| Formula | Symmetry | Case | Functional | Result | expt. |
|---|---|---|---|---|---|
| Nb13VAlB30 | P-6m2 | - | DFT (r2SCAN) | density 6.52 g/cm³; energy above competing phases 31 meV/atom; cohesive energy 6.87 eV/atom; states at Fermi level 0.31 per eV per atom | - |
| Ca4F4O8WY2 | P-1, triclinic | - | r2SCAN+rVV10 | density 4.71 g/cm³; energy above competing phases 46 meV/atom; cohesive energy 6.38 eV/atom | - |
| C4CrTi3 | C2/m, monoclinic | - | DFT (r2SCAN) | density 5.17 g/cm³; cohesive energy 6.69 eV/atom; states at Fermi level 0.257 per eV per atom | - |
| BaHgO2 | P63/mcm, hexagonal | - | r2SCAN+rVV10 | density 7.46 g/cm³; energy above competing phases 75 meV/atom; cohesive energy 3.89 eV/atom | - |
| B3CsO9Zn4 | P2/c, monoclinic | - | DFT (r2SCAN) | density 4.26 g/cm³; energy above competing phases 2 meV/atom; cohesive energy 5.12 eV/atom | - |
| UO2(OH)2 | Pbca | - | r2SCAN+rVV10 | density 5.91 g/cm³; energy above competing phases 13 meV/atom; cohesive energy 5.46 eV/atom | density 6.71 g/cm³ (α, X-ray density, X-ray powder diffraction) |
| AlPt2Zr | P63/mmc, hexagonal | - | DFT (PBEsol) | density 12.50 g/cm³; energy above competing phases -49 meV/atom; states at Fermi level 0.59 per eV per atom | - |
| AgLa4Na3Te8 | R-3m, rhombohedral | spin-unpolarized | r2SCAN+rVV10 | density 5.45 g/cm³; cohesive energy 4.21 eV/atom | - |
| Ba12MoSn4P10Cl | P1 | - | r2SCAN+rVV10 | density 4.73 g/cm³; energy above competing phases 221 meV/atom; cohesive energy 3.96 eV/atom | - |
| MoO3 | I-42d, tetragonal | - | r2SCAN+U | density 3.53 g/cm³; energy above competing phases 25 meV/atom | MoO3 (Pnma): density 4.7 g/cm³ (given as relative density) |
| AlB4HN4O6Si2 | P1, triclinic | - | DFT (r2SCAN) | density 2.55 g/cm³; energy above competing phases 17 meV/atom; cohesive energy 6.40 eV/atom | - |
| La17ScSi18Zn18 | P-6m2, hexagonal | - | DFT (r2SCAN) | density 5.63 g/cm³; energy above competing phases 18 meV/atom; cohesive energy 4.06 eV/atom; states at Fermi level 0.52 per eV per atom | - |
| Br4GeRb2 | P21/m, monoclinic | - | DFT (r2SCAN) | density 3.63 g/cm³; energy above competing phases 27 meV/atom; cohesive energy 2.93 eV/atom | - |
| B2O2S2Sr | C2/c, monoclinic | - | DFT (r2SCAN) | density 2.57 g/cm³; cohesive energy 5.52 eV/atom | - |
| BFS | P3c1, trigonal | - | optB86b-vdW | density 2.40 g/cm³; energy above competing phases 7 meV/atom | - |
| MgSe3Sn | Fddd, orthorhombic | - | r2SCAN+rVV10 | density 5.07 g/cm³; energy above competing phases 134 meV/atom; cohesive energy 3.40 eV/atom | - |